When an O-vacancy defect close to the Al₂O₃ (amorphous)/ZnO(112̄0) heterointerface (d = 3.5 Å from interface 2 into a-Al₂O₃, local coordination 3 × Al) is calculated with DFT (r2SCAN) (remark: one site in one model; shallow levels aren't counted; a nearby site is lower; a lower state of another sort isn't counted; a lower structure may be missing), the stable charge across the gap of ZnO is 2 e.